1. NiSi(010) (clean surface, Pnma indexing, b = shortest axis), Xe atom (bonded to Ni of the surface) of reacted XeF2 (split into Xe (on Ni) and 2 × F (on Si)), areal coverage of 0.89 per square nanometer: RPBE ΔSCF on r2SCAN+rVV10 geometries (remark: not checked against measurements; the thin slab distorts; the surface is metastable, as it has a lower form; other products may be lower) Xe 3d5/2 CLS relative to Xe coordinated to 2 F in an isolated XeF₂ molecule, with the pre-adsorption surface work function added -4.70 eV
2. amorphous Al₂O₃ surface with OH at an areal density of 7.2 nm⁻², Xe atom (no bond to the surface) of reacted XeF2 (split into Xe (with no bond to the surface) and 2 × F (on Al)), areal coverage of 0.90 per square nanometer: HSE06 ΔSCF on r2SCAN+rVV10 geometries (remark: not checked against measurements; one small patch, and a learned potential made the glass; the surface is metastable, as it has a lower form; other products may be lower) Xe 3d5/2 XPS peak shift in binding energy, referenced to Xe with 2 bonded F neighbours in XeF₂ vapour -4.12 eV
3. bare (111)-oriented copper surface, Xe atom (no bond to the surface) of reacted XeF2 (split into Xe (with no bond to the surface) and 2 × F (on Cu)), areal coverage of 1.14 per square nanometer: PBEsol ΔSCF on r2SCAN+rVV10 geometries (remark: not checked against measurements; other products may be lower) Xe 3d5/2 CLS relative to Xe coordinated to 2 F in an isolated XeF₂ molecule, with the pre-adsorption surface work function added -4.64 eV
4. bare amorphous InGaZnO₄ substrate, Xe atom (bonded to Zn of the surface) of reacted XeF2 (split into Xe (on Zn) and 2 × F (on Ga)), areal coverage of 0.86 per square nanometer: PBEsol ΔSCF on r2SCAN+rVV10 geometries (remark: not checked against measurements; one small patch, and a learned potential made the glass; other products may be lower) Xe 3d5/2 XPS peak shift in binding energy, referenced to Xe with 2 bonded F neighbours in XeF₂ vapour -2.97 eV
5. amorphous Si₃N₄ surface with 4.3 NH₂ and 4.3 NH groups per nm², Xe atom (no bond to the surface) of reacted XeF2 (split into Xe (with no bond to the surface) and 2 × F (on Si)), areal coverage of 0.86 per square nanometer: r2SCAN ΔSCF on r2SCAN+rVV10 geometries (remark: not checked against measurements; one small patch, and a learned potential made the glass; the surface is metastable, as it has a lower form; other products may be lower) Xe 3d5/2 XPS peak shift in binding energy, referenced to Xe with 2 bonded F neighbours in XeF₂ vapour -4.52 eV, initial-state contribution to the Xe 3d5/2 core-level shift relative to Xe bonded to 2 F in gas-phase XeF₂ -3.80 eV, final-state contribution to the Xe 3d5/2 core-level shift relative to Xe bonded to 2 F in gas-phase XeF₂ -0.72 eV
6. silylated SiO₂ (α-cristobalite, (101) face) with 2.4 –OSi(CH₃)₃ and 2.4 residual OH per nm², Xe atom (no bond to the surface) of reacted XeF2 (split into Xe (with no bond to the surface), F (on Si) and CH3F (with CH3 from the slab, with no bond to the surface)), areal coverage of 0.61 per square nanometer: HSE06 ΔSCF on r2SCAN+rVV10 geometries (remark: not checked against measurements; one of several forms of this termination; other products may be lower) Xe 3d5/2 XPS peak shift in binding energy, referenced to Xe with 2 bonded F neighbours in XeF₂ vapour -4.65 eV
7. bare cubic TaN(100), distorted, Xe atom (bonded to Ta of the surface) of reacted XeF2 (split into Xe (on Ta) and 2 × F (on Ta)), coverage 0.65 per nm²: r2SCAN ΔSCF on r2SCAN+rVV10 geometries (remark: not checked against measurements; the thin slab distorts; the surface is metastable, as it has a lower form; the slab is probably too thin, so it may be 0.4 eV off; other products may be lower) Xe 3d5/2 CLS relative to Xe coordinated to 2 F in an isolated XeF₂ molecule, with the pre-adsorption surface work function added -4.90 eV, Xe 3d5/2 binding-energy shift excluding final-state relaxation, with the pre-adsorption surface work function added (reference: Xe bonded to 2 F in gas-phase XeF₂) -2.84 eV, relaxation contribution to the Xe 3d5/2 chemical shift relative to Xe bonded to 2 F in the free XeF₂ molecule, after addition of the adsorbate-free substrate's work function -2.06 eV